crystal & symmetry & case & theory & calculated energy band gap [eV] \\
\hline
Zr2BTe & #194 & - & HSE06 & 0.0 \\
Tl5Cl3Br2 & #12 & (0 1 0)-oriented surface, 6.6 Å thick & PBEsol & 2.6 \\
Hf2ZnSi & - & thin film exposing the (010) face, thickness t ≈ 9 Å (ordered-cell indices) & HSE03 & 0.0 \\
MgYAuCu & - & thin film exposing the (110) face, thickness ~7 Å, Li replacing the outermost Au atoms & HSE06 & 0.0 \\
AgPS & #62 & (1 0 0)-oriented surface, 11.8 Å thick & HSE06 & 0.8 \\
CaCu2O3 & #59 & (1 0 0)-oriented surface, 4.1 Å thick & SG4 & 0.2 \\
SrHOI & #62 & (0 1 0)-oriented surface, 10.5 Å thick & PBEsol & 3.5 \\
SnTaO3 & #5 & (1 0 0)-oriented surface, 7.7 Å thick & HSE06 & 1.0 \\
TiIrAl2 & #119 & (1 0 0)-oriented surface, 7.8 Å thick & MS-B86bl & 0.0 \\
Y6RhZn5 & Cmmm & (010) surface, 14.8 Å film & HSE06 & 0.0 \\
Na2ZrCl6 & #148 & isolated sheet, number of layers: 3 & HSEsol & 5.0 \\
BaSn2Te3 & #2 & (0 1 0)-oriented surface, 7.0 Å thick & GW (G0W0 from r²SCAN) & 1.5 \\
Sc4Ag2ZnGa & #166 & - & HISS & 0.0 \\
TaIrCo & #194 & (10-10)-oriented surface, 3.7 Å thick & HSE06 & 0.0 \\
Zr4PtCu & - & thin film exposing the (100) face, thickness ~10 Å, Ti replacing the outermost Zr atoms & HSE06 & 0.0 \\
InGaAl2NP3 & #8 & - & r2SCAN & 0.0 \\
Cu2HgSiS3Se & #8 & (0 1 0)-oriented surface, 15.5 Å thick & PBEsol & 0.8 \\
Ti3Co2Ga3 & #189 & (10-10)-oriented surface, 17.1 Å thick & HSE06 & 0.0 \\
SrIrSi & P4/nmm & (100) surface, 12.2 Å film & r²SCAN+SOC & 0.0 \\
NaBi3O4Br2 & Amm2 & (110) surface, 7.8 Å film & HSE06 & 3.3 \\
Ir2RhAl8 & - & thin film exposing the (001) face, about 11 Å thick, orientation given in the ordered crystal's axes, with platinum in place of the outermost aluminum & HSE06 & 0.0 \\
CaAuSb & #186 & (11-20)-oriented surface, 9.3 Å thick & HSE06 & 0.5 \\
MnFe3Co & Imm2 & (110) surface, 4.0 Å film & HSE06 & 0.0 \\
La2Pd2O5 & #84 & (1 0 1)-oriented surface, 8.5 Å thick & WC & 0.8 \\